Calculated properties

crystal; case; functional; remark; harmonic wavenumber [cm-1]
α-cristobalite SiO2(101) with 4.9 single silanols per nm²; gain peak (mostly the O-H stretch of OH bonded to Hf and O) in the infrared difference spectrum (after less before, reacting groups only, field normal to the surface, 20 cm-1 line width) of the step O-HfCl3* + H2O2 → O-HfCl2(OOH)* + HCl (earlier: HfCl4 binds at O-H and loses Cl as HCl), 1.6 nm² cell; r²SCAN+rVV10; "such values missed their lab check in r2SCAN+rVV10; the product may have lower forms"; 3651
otherwise hydrogen-terminated Si(110) surface; band of the Ge-H stretch of GeH bonded to Ge and two Si (one mode per cell) at the reacting site before the step Br* + H* → HBr(g) (at two bonded surface atoms (Ge-Br and Ge-H)), cell covering 1.3 square nanometres; PBEsol; -; 2016